Relaxed structures from a DFT study of these cases:
- an O vacancy with 2 N in place of 2 O beside it near the interface of amorphous HfO2 on amorphous Al2O3
- an O vacancy near the interface of amorphous HfO2 on amorphous Al2O3

They can include metastable forms and reference structures, such as a clean host or a free molecule. Learned potentials proposed many of the starting structures, and made any amorphous part.

A periodic cell (Al52Hf40N2O155, charge +3, net moment 1 μB), relaxed in r2SCAN:
249
Lattice="11 0 0 0 11 0 0 0 23.3476" pbc="T T T"
Al 3.336 7.162 0.026
O 0.774 4.496 0.137
Hf 0.093 6.534 0.237
Hf 1.222 9.464 0.318
Hf 4.714 2.266 0.434
O 9.688 3.099 0.507
O 3.789 5.453 0.543
O 2.459 0.132 0.582
O 7.129 7.241 0.643
Hf 8.194 1.849 0.8
Hf 4.519 9.999 1.016
O 10.099 8.225 1.142
Hf 8.099 8.926 1.057
O 1.813 7.599 1.185
O 4.429 7.832 1.358
O 8.604 10.982 1.464
O 7.527 4.968 1.568
O 0.963 1.892 1.657
Hf 5.436 5.798 1.771
O 6.34 9.801 1.765
O 5.103 3.74 1.929
O 4.445 1.114 2.023
O 10.233 5.646 2.022
Hf 0.06 3.723 2.1
O 0.95 9.819 2.358
Hf 2.311 0.668 2.741
O 7.104 1.788 2.652
O 1.729 4.366 2.848
O 3.52 9.909 2.825
Hf 2.962 7.972 3.076
Hf 10.736 8.265 3.12
O 8.463 9.032 3.139
Hf 8.477 5.284 3.304
Hf 7.394 10.885 3.29
O 4.027 6.308 3.396
O 6.642 6.489 3.444
O 9.554 3.492 3.534
Hf 5.236 2.59 3.631
O 1.277 7.094 3.609
O 3.393 1.825 4.081
O 9.452 6.979 4.17
O 7.081 4.032 4.324
O 1.17 0.833 4.399
Hf 2.534 5.117 4.419
O 8.897 0.542 4.497
O 4.456 4.197 4.516
Hf 7.456 7.998 4.689
O 6.312 9.797 4.671
O 10.8 9.116 4.941
Hf 8.356 2.516 5.013
O 6.381 1.649 5.2
Hf 5.731 5.603 5.344
O 3.114 8.261 5.266
Hf 10.693 0.075 5.447
O 1.759 3.548 5.463
O 7.771 6.13 5.692
O 5.71 7.612 5.764
O 1.256 6.1 5.872
Hf 2.502 1.648 6.004
Hf 4.663 9.364 6.007
O 4.069 0.277 6.075
O 10.222 2.048 6.126
Hf 10.335 7.253 6.123
O 10.025 5.185 6.249
O 8.549 8.712 6.19
O 3.833 5.683 6.47
O 4.141 2.793 6.735
O 1.338 0.041 6.821
O 8.143 3.223 6.887
Hf 0.696 4.268 6.998
Hf 2.558 7.213 7.075
Hf 5.561 1.354 7.152
O 6.218 5.063 7.276
O 0.775 8.227 7.319
O 9.838 10.682 7.42
Hf 8.292 5.154 7.455
O 7.64 0.889 7.601
Hf 7.874 9.903 7.621
O 5.828 10.158 7.623
O 1.579 2.517 7.802
O 9.357 7.031 7.906
O 3.651 8.773 7.868
Hf 9.411 1.816 8.029
Hf 4.513 4.33 8.023
O 1.765 5.494 8.292
O 10.175 3.823 8.392
Hf 0.584 9.996 8.367
O 5.845 2.823 8.648
O 3.945 0.979 8.72
O 10.952 0.878 9.4
O 4.22 5.931 9.432
O 8.373 9.413 9.447
Hf 4.26 10.1 9.45
O 3.38 3.46 9.602
O 8.306 5.423 9.575
Hf 2.009 1.734 9.654
O 2.071 10.453 9.686
Hf 9.398 7.438 9.883
O 0.016 8.673 9.921
O 8.873 2.253 9.958
O 5.749 8.62 10.064
Hf 2.347 5.263 10.208
Hf 9.643 4.13 10.297
O 5.824 0.203 10.431
Hf 5.08 2.214 10.411
O 0.968 3.728 10.507
O 2.279 7.273 10.476
O 10.495 6.028 10.92
Hf 4.449 7.33 10.897
Hf 7.166 9.809 11.099
O 3.424 1.371 11.184
O 3.608 9.206 11.239
Hf 10.07 0.974 11.368
Hf 1.496 9.017 11.398
O 5.233 3.774 11.493
O 8.308 7.901 11.476
O 1.081 1.514 11.739
O 8.126 0.471 11.919
N 10.011 3.057 12.138
O 5.936 6.539 12.132
O 10.883 10.173 12.09
O 3.426 5.763 12.171
Al 0.881 3.307 12.271
Al 5.156 5.013 12.701
Al 10.68 6.227 12.671
Al 2.657 1.209 12.765
Al 7.386 7.29 12.87
O 0.931 7.534 12.868
O 6.795 9.099 12.963
O 0.893 4.981 13.066
O 2.092 10.396 13.223
O 6.572 2.558 13.347
O 8.95 5.993 13.281
O 2.273 2.952 13.377
Al 8.136 1.423 13.499
Al 2.4 6.605 13.48
O 4.235 0.638 13.596
O 9.881 0.829 13.684
N 6.525 4.005 13.776
O 3.51 8.027 13.887
Al 0.312 10.667 13.857
Al 8.305 4.54 14.165
Al 3.608 9.936 14.216
O 8.852 2.89 14.314
Al 5.551 1.472 14.353
O 4.724 5.589 14.43
O 6.99 0.431 14.538
Al 6.828 9.653 14.636
Al 1.679 4.101 14.725
O 6.841 7.208 14.669
O 0.971 1.168 14.897
Al 4.896 7.383 14.913
Al 10.388 2.133 14.965
O 2.179 5.816 15.083
O 5.163 9.349 15.174
O 10.797 9.644 15.203
O 10.974 3.855 15.323
Al 5.474 4.304 15.353
O 8.204 9.159 15.634
O 5.155 2.561 15.693
O 8.429 5.194 15.831
O 3.199 10.793 15.766
Al 8.215 7.313 15.911
O 2.492 3.167 16.018
Al 2.295 1.317 16.057
O 10.017 7.053 16.089
O 9.706 1.211 16.32
Al 10.334 5.193 16.436
Al 9.334 10.391 16.374
Al 0.095 8.435 16.474
O 4.303 7.156 16.584
Al 2.434 6.267 16.827
O 5.91 4.827 16.993
O 1.674 7.917 17.129
Al 4.317 10.24 17.081
O 0.813 5.524 17.339
Al 5.588 2.232 17.419
O 7.309 2.812 17.442
Al 7.702 4.671 17.418
O 7.378 7.082 17.471
O 5.428 0.538 17.628
Al 8.616 1.646 17.61
O 10.368 9.639 17.626
O 8.063 10.982 17.618
O 2.616 1.508 17.761
Al 2.608 3.349 17.815
Al 5.61 7.487 17.751
O 9.631 4.401 17.927
O 3.259 5.111 17.948
O 5.512 9.192 17.916
O 2.938 10.043 18.221
O 4.465 3.093 18.536
Al 4.954 4.909 18.556
Al 6.76 10.306 18.604
Al 2.108 8.622 18.707
O 1.195 3.497 18.917
Al 0.238 5.023 19.01
O 7.672 5.126 19.145
O 9.224 2.06 19.18
O 5.351 6.547 19.184
Al 10.702 10.346 19.229
Al 2.698 0.482 19.289
Al 8.008 7.01 19.29
O 7.58 8.888 19.444
O 0.863 0.621 19.507
O 9.726 6.95 19.506
Al 8.871 3.844 19.634
O 0.702 8.983 19.702
O 3.095 7.898 19.942
O 1.139 6.257 19.96
O 6.73 0.432 20.106
Al 0.983 2.28 20.191
O 2.736 1.967 20.332
O 5.376 4.431 20.339
O 9.471 10.758 20.393
Al 8.297 1.264 20.543
Al 3.974 3.179 20.457
O 10.336 4.244 20.539
Al 0.016 7.552 20.469
O 3.814 10.633 20.535
Al 2.712 6.301 20.79
O 7.875 3.038 20.886
Al 5.76 6.109 21.015
O 7.29 7.02 21.026
O 2.991 4.522 21.141
Al 4.011 8.879 21.146
Al 7.271 8.775 21.169
Al 5.317 0.291 21.273
O 5.09 2.23 21.461
O 5.684 9.383 21.556
Al 6.413 3.493 21.663
O 4.349 6.969 21.736
O 0.479 2.392 21.907
Al 9.589 10.627 22.137
O 0.123 8.089 22.183
O 8.529 1.014 22.321
Al 10.416 3.866 22.335
O 6.421 5.11 22.447
O 1.967 6.342 22.442
O 8.425 9.308 22.423
O 9.49 5.553 22.709
O 3.141 8.969 22.784
Al 2.532 4.553 22.92
O 0.135 10.951 22.881
O 5.185 0.373 23.056
O 2.841 2.78 23.244
Al 1.362 1.521 23.269
O 6.646 2.72 23.311
Al 7.829 5.747 23.31

A periodic cell (Al52Hf40N2O155, charge +4), relaxed in r2SCAN:
249
Lattice="11 0 0 0 11 0 0 0 23.3476" pbc="T T T"
Al 3.338 7.155 0.017
O 0.776 4.492 0.142
Hf 0.088 6.529 0.245
Hf 1.23 9.455 0.312
Hf 4.712 2.26 0.445
O 9.689 3.091 0.507
O 3.787 5.452 0.545
O 2.461 0.124 0.591
O 7.129 7.241 0.645
Hf 8.192 1.848 0.805
Hf 4.516 9.998 1.026
O 10.097 8.229 1.15
Hf 8.091 8.924 1.059
O 1.818 7.59 1.172
O 4.422 7.835 1.359
O 8.606 10.988 1.482
O 7.507 4.971 1.571
O 0.965 1.891 1.662
Hf 5.419 5.805 1.789
O 6.339 9.805 1.775
O 5.089 3.748 1.944
O 4.433 1.121 2.039
O 10.213 5.634 2.019
Hf 0.048 3.719 2.109
O 0.967 9.811 2.361
O 7.091 1.799 2.67
Hf 2.305 0.671 2.753
O 3.526 9.915 2.845
O 1.713 4.376 2.86
Hf 2.932 7.987 3.059
Hf 10.707 8.309 3.136
O 8.458 9.043 3.15
Hf 8.469 5.296 3.291
Hf 7.4 10.9 3.289
O 3.998 6.328 3.408
O 9.539 3.501 3.542
O 6.63 6.504 3.46
Hf 5.217 2.609 3.647
O 1.242 7.123 3.605
O 3.376 1.841 4.099
O 9.428 6.992 4.179
O 7.078 4.073 4.348
O 1.141 0.865 4.402
Hf 2.509 5.138 4.427
O 8.864 0.584 4.539
O 4.439 4.218 4.538
Hf 7.429 8.02 4.704
O 6.302 9.842 4.687
Hf 8.332 2.563 5.044
O 10.77 9.165 4.953
O 6.352 1.713 5.253
O 3.077 8.31 5.269
Hf 5.705 5.634 5.371
Hf 10.667 0.123 5.464
O 1.724 3.578 5.481
O 7.728 6.193 5.756
O 5.661 7.654 5.754
O 1.204 6.132 5.869
Hf 2.476 1.691 6.016
Hf 4.641 9.419 5.996
O 4.044 0.333 6.119
Hf 10.301 7.271 6.118
O 10.199 2.104 6.178
O 9.968 5.194 6.249
O 8.525 8.755 6.198
O 3.793 5.726 6.485
O 1.307 0.1 6.836
O 4.1 2.846 6.781
O 8.096 3.255 6.929
Hf 0.629 4.29 6.999
Hf 2.519 7.28 7.032
Hf 5.536 1.425 7.183
O 6.172 5.098 7.313
O 0.734 8.279 7.324
O 9.802 10.744 7.449
Hf 8.255 5.19 7.495
Hf 7.839 9.957 7.614
O 5.79 10.209 7.635
O 7.598 0.945 7.693
O 1.554 2.568 7.84
O 9.345 7.045 7.901
O 3.606 8.827 7.867
Hf 9.37 1.881 8.075
Hf 4.46 4.388 8.06
O 1.7 5.542 8.28
O 10.12 3.873 8.439
Hf 0.541 10.048 8.369
O 5.792 2.889 8.719
O 3.917 1.052 8.781
O 8.308 9.401 9.427
Hf 4.217 10.15 9.424
O 10.903 0.945 9.461
O 4.146 5.995 9.464
O 8.287 5.495 9.625
Hf 1.939 1.816 9.69
O 3.338 3.551 9.686
O 2.027 10.525 9.691
Hf 9.374 7.483 9.854
O 10.972 8.756 9.928
O 5.692 8.652 10.05
O 8.859 2.31 10.058
Hf 2.222 5.341 10.179
Hf 5.017 2.219 10.45
Hf 9.607 4.193 10.386
O 5.786 0.246 10.481
O 0.893 3.768 10.541
O 2.233 7.352 10.519
O 10.559 6.111 10.864
Hf 4.376 7.41 10.902
Hf 7.119 9.791 11.091
O 3.32 1.451 11.233
O 3.577 9.295 11.232
Hf 10.009 1.114 11.419
Hf 1.463 9.123 11.379
O 8.289 7.896 11.47
O 5.288 3.674 11.707
O 0.958 1.614 11.855
O 8.139 0.39 11.98
O 5.876 6.52 12.096
O 10.824 10.269 12.106
O 3.331 5.771 12.152
Al 0.743 3.425 12.318
N 9.842 3.357 12.389
Al 4.927 5.082 12.575
Al 10.669 6.396 12.607
Al 2.569 1.284 12.819
Al 7.362 7.241 12.835
O 0.894 7.674 12.885
O 6.727 9.052 12.928
O 0.887 5.157 13.076
O 2.066 10.38 13.211
O 9.02 6.063 13.282
O 6.661 2.433 13.384
O 2.186 3.049 13.388
Al 2.279 6.605 13.443
O 4.168 0.665 13.607
Al 8.08 1.178 13.597
O 9.844 0.919 13.789
O 3.524 7.93 13.817
Al 0.3 10.636 13.845
Al 9.043 4.303 13.883
N 7.226 3.5 14.168
Al 3.587 9.903 14.187
O 4.984 5.321 14.334
Al 5.524 1.365 14.402
O 6.908 0.256 14.588
O 6.808 7.255 14.648
Al 1.67 4.127 14.737
Al 6.792 9.457 14.654
O 8.341 2.718 14.792
O 1.034 1.121 14.864
Al 4.896 7.285 14.859
Al 10.5 2.022 15.071
O 10.77 3.858 15.117
O 2.279 5.787 15.06
O 5.096 9.276 15.156
O 10.799 9.648 15.216
Al 5.78 4.182 15.373
O 8.23 9.084 15.629
O 5.186 2.515 15.702
O 8.485 5.184 15.762
O 3.194 10.744 15.757
Al 8.255 7.207 15.857
O 2.331 3.124 16.045
Al 2.32 1.266 16.078
O 10.069 7.044 16.081
O 9.8 1.172 16.415
Al 10.293 5.224 16.438
Al 9.324 10.326 16.409
O 4.343 7.038 16.524
Al 0.126 8.424 16.482
Al 2.478 6.221 16.818
O 5.976 4.806 16.997
O 1.699 7.864 17.131
Al 4.325 10.17 17.058
O 0.84 5.425 17.258
Al 7.766 4.676 17.413
O 7.428 7.015 17.442
Al 5.605 2.173 17.453
O 7.312 2.785 17.486
O 5.428 0.476 17.62
Al 8.624 1.624 17.634
O 10.383 9.598 17.645
O 8.058 10.961 17.595
Al 5.652 7.415 17.7
O 2.67 1.476 17.762
Al 2.613 3.317 17.828
O 9.648 4.375 17.908
O 3.28 5.065 17.947
O 5.541 9.122 17.854
O 2.952 10.002 18.21
O 4.488 3.061 18.534
Al 4.987 4.868 18.549
Al 6.755 10.268 18.586
Al 2.126 8.582 18.713
O 1.197 3.458 18.918
Al 0.255 4.987 18.993
O 9.239 2.043 19.198
O 7.705 5.105 19.151
O 5.377 6.515 19.155
Al 10.724 10.317 19.246
Al 2.727 0.447 19.291
Al 8.031 6.987 19.285
O 7.589 8.863 19.426
O 0.889 0.592 19.498
O 9.752 6.928 19.478
Al 8.876 3.822 19.656
O 0.726 8.955 19.71
O 1.168 6.238 19.908
O 3.124 7.87 19.937
O 6.74 0.41 20.09
Al 0.999 2.244 20.199
O 2.754 1.943 20.327
O 5.388 4.411 20.334
O 9.485 10.74 20.398
Al 3.986 3.159 20.465
O 10.348 4.245 20.536
Al 0.034 7.518 20.464
O 3.837 10.608 20.524
Al 8.301 1.242 20.552
Al 2.728 6.278 20.781
O 7.886 3.017 20.904
Al 5.776 6.093 21.004
O 7.307 7.006 21.016
O 3 4.503 21.14
Al 4.032 8.856 21.146
Al 7.286 8.761 21.16
Al 5.333 0.274 21.277
O 5.106 2.211 21.462
O 5.703 9.372 21.554
Al 6.421 3.48 21.67
O 4.367 6.955 21.732
O 0.485 2.381 21.907
Al 9.594 10.611 22.144
O 0.116 8.068 22.177
O 8.524 0.992 22.331
Al 10.422 3.862 22.336
O 6.432 5.1 22.435
O 1.968 6.332 22.424
O 8.428 9.295 22.426
O 9.489 5.545 22.711
O 3.146 8.962 22.774
Al 2.533 4.547 22.92
O 0.139 10.942 22.885
O 5.183 0.364 23.063
O 2.844 2.774 23.244
Al 1.366 1.517 23.277
O 6.641 2.718 23.325
Al 7.825 5.742 23.311

A periodic cell (Al52Hf40N2O155, charge +3, net moment 1 μB), relaxed in r2SCAN:
249
Lattice="11 0 0 0 11 0 0 0 23.3476" pbc="T T T"
Al 3.351 7.154 0.016
O 0.783 4.489 0.135
Hf 0.099 6.525 0.24
Hf 1.232 9.454 0.306
Hf 4.725 2.259 0.435
O 9.694 3.086 0.494
O 3.798 5.449 0.544
O 2.462 0.123 0.58
O 7.138 7.238 0.633
Hf 8.199 1.84 0.787
Hf 8.097 8.923 1.043
Hf 4.517 9.998 1.018
O 10.1 8.223 1.144
O 1.825 7.592 1.171
O 4.431 7.832 1.361
O 8.613 10.983 1.469
O 7.512 4.971 1.569
O 0.969 1.893 1.653
Hf 5.425 5.8 1.792
O 6.343 9.804 1.758
O 5.096 3.743 1.941
O 4.431 1.118 2.028
O 10.217 5.631 2.014
Hf 0.05 3.719 2.105
O 0.958 9.818 2.351
Hf 2.305 0.672 2.748
O 7.086 1.789 2.65
O 3.521 9.913 2.833
O 1.708 4.375 2.869
Hf 2.936 7.983 3.066
Hf 10.705 8.313 3.133
O 8.457 9.039 3.139
Hf 8.471 5.294 3.295
Hf 7.4 10.894 3.281
O 3.997 6.321 3.405
O 9.541 3.499 3.539
O 6.63 6.501 3.457
Hf 5.221 2.602 3.645
O 1.24 7.13 3.603
O 3.38 1.833 4.096
O 9.43 6.991 4.177
O 7.079 4.065 4.34
O 1.142 0.866 4.395
Hf 2.513 5.133 4.439
O 8.864 0.58 4.527
O 4.444 4.212 4.536
Hf 7.431 8.019 4.703
O 6.294 9.834 4.668
O 10.765 9.167 4.948
Hf 8.331 2.556 5.047
O 6.353 1.707 5.25
O 3.083 8.305 5.269
Hf 5.709 5.629 5.376
Hf 10.668 0.125 5.464
O 1.728 3.573 5.487
O 7.731 6.182 5.747
O 5.667 7.649 5.756
O 1.214 6.13 5.871
Hf 2.477 1.684 6.024
Hf 4.641 9.413 6.003
O 4.046 0.329 6.121
Hf 10.305 7.276 6.124
O 10.194 2.1 6.169
O 8.518 8.759 6.197
O 9.978 5.203 6.256
O 3.797 5.722 6.48
O 1.306 0.093 6.826
O 4.102 2.841 6.782
O 8.094 3.255 6.923
Hf 0.635 4.287 7.012
Hf 2.52 7.269 7.055
Hf 5.535 1.421 7.199
O 6.173 5.092 7.313
O 0.742 8.279 7.314
O 9.802 10.743 7.441
Hf 8.262 5.187 7.501
Hf 7.844 9.957 7.629
O 5.796 10.21 7.632
O 7.599 0.946 7.694
O 1.55 2.558 7.842
O 9.335 7.059 7.9
O 3.62 8.82 7.865
Hf 9.375 1.878 8.083
Hf 4.46 4.383 8.068
O 1.713 5.533 8.283
O 10.114 3.872 8.431
Hf 0.539 10.05 8.379
O 5.785 2.892 8.737
O 3.926 1.05 8.782
O 8.315 9.436 9.448
Hf 4.222 10.152 9.439
O 10.905 0.938 9.453
O 4.156 5.982 9.453
O 8.275 5.494 9.615
Hf 1.917 1.817 9.715
O 3.326 3.545 9.69
O 2.031 10.523 9.682
Hf 9.358 7.485 9.865
O 10.969 8.74 9.903
O 8.861 2.3 10.048
O 5.708 8.669 10.054
Hf 2.22 5.339 10.204
Hf 9.603 4.187 10.397
O 5.772 0.255 10.496
Hf 4.989 2.221 10.469
O 0.876 3.777 10.538
O 2.237 7.356 10.459
O 10.526 6.117 10.87
Hf 4.391 7.408 10.879
Hf 7.133 9.832 11.128
O 3.301 1.43 11.24
O 3.579 9.28 11.229
Hf 9.998 1.098 11.444
Hf 1.46 9.105 11.376
O 8.278 7.921 11.476
O 5.202 3.667 11.751
O 0.949 1.638 11.85
O 8.112 0.448 12.015
O 3.327 5.82 12.135
O 5.878 6.519 12.09
O 10.849 10.251 12.055
Al 0.718 3.448 12.339
N 9.815 3.37 12.373
Al 4.911 5.109 12.608
Al 10.627 6.372 12.626
Al 2.543 1.307 12.846
Al 7.366 7.233 12.848
O 0.869 7.671 12.863
O 6.719 9.063 12.941
O 0.893 5.178 13.034
O 2.069 10.386 13.191
O 8.956 6.051 13.269
O 6.676 2.494 13.423
O 2.209 3.089 13.361
Al 2.258 6.615 13.453
O 4.158 0.69 13.623
O 9.902 0.807 13.743
Al 8.164 1.299 13.673
O 3.482 7.979 13.849
Al 0.317 10.63 13.836
N 6.87 3.791 13.857
Al 8.819 4.232 13.908
Al 3.573 9.92 14.188
Al 5.53 1.405 14.383
O 4.811 5.46 14.359
O 6.926 0.324 14.573
O 6.793 7.234 14.649
Al 6.81 9.526 14.648
O 1.054 1.169 14.812
O 8.735 2.636 14.785
Al 1.71 4.108 14.766
Al 4.872 7.336 14.868
Al 10.421 2.049 15.056
O 2.236 5.806 15.073
O 10.943 3.864 15.2
O 5.112 9.315 15.16
O 10.857 9.62 15.216
Al 5.648 4.271 15.313
O 8.255 9.091 15.585
O 5.205 2.564 15.673
O 8.492 5.162 15.728
Al 8.261 7.197 15.826
O 3.17 10.738 15.76
O 2.465 3.127 16.035
O 10.079 7.017 16.05
Al 2.305 1.273 16.065
Al 10.345 5.183 16.395
Al 9.379 10.305 16.392
O 9.953 1.082 16.473
O 4.338 7.077 16.543
Al 0.141 8.386 16.473
Al 2.483 6.229 16.827
O 5.982 4.804 16.956
Al 4.334 10.184 17.039
O 1.717 7.87 17.138
Al 7.783 4.62 17.347
O 0.851 5.46 17.294
Al 5.639 2.194 17.404
O 7.354 2.765 17.446
O 7.435 7.05 17.417
O 5.441 0.497 17.572
Al 8.691 1.612 17.577
O 10.382 9.534 17.65
O 8.079 10.958 17.555
Al 5.667 7.44 17.693
O 2.652 1.473 17.759
Al 2.646 3.313 17.822
O 9.671 4.353 17.88
O 3.303 5.072 17.948
O 5.547 9.146 17.86
O 2.975 10.005 18.215
O 4.517 3.059 18.515
Al 5.019 4.875 18.527
Al 6.78 10.279 18.556
Al 2.14 8.59 18.71
O 1.222 3.467 18.912
Al 0.263 4.991 18.983
O 7.71 5.092 19.086
O 5.401 6.523 19.143
O 9.25 2.032 19.171
Al 8.04 6.978 19.242
Al 10.732 10.307 19.224
Al 2.733 0.448 19.283
O 7.608 8.869 19.405
O 0.896 0.583 19.505
O 9.76 6.916 19.476
Al 8.886 3.813 19.61
O 0.741 8.955 19.716
O 1.171 6.229 19.931
O 3.133 7.867 19.936
O 6.745 0.41 20.069
Al 1.01 2.246 20.181
O 2.768 1.947 20.316
O 5.402 4.416 20.32
Al 4.004 3.162 20.445
O 9.492 10.735 20.378
Al 8.309 1.243 20.52
O 10.346 4.233 20.519
Al 0.04 7.516 20.457
O 3.84 10.61 20.53
Al 2.738 6.274 20.778
O 7.891 3.017 20.872
Al 5.789 6.097 20.988
O 7.322 7.001 20.986
O 3.02 4.502 21.141
Al 7.302 8.756 21.132
Al 4.043 8.856 21.14
Al 5.345 0.272 21.263
O 5.117 2.213 21.451
O 5.718 9.369 21.539
Al 6.434 3.481 21.651
O 4.382 6.954 21.73
O 0.498 2.382 21.896
Al 9.599 10.612 22.122
O 0.126 8.063 22.176
O 8.528 0.994 22.308
Al 10.428 3.859 22.319
O 6.449 5.1 22.42
O 1.984 6.33 22.427
O 8.437 9.293 22.41
O 9.498 5.542 22.706
O 3.16 8.96 22.773
Al 2.544 4.544 22.915
O 0.14 10.939 22.876
O 5.191 0.363 23.052
O 2.854 2.772 23.243
Al 1.374 1.517 23.267
O 6.653 2.722 23.311
Al 7.834 5.737 23.308
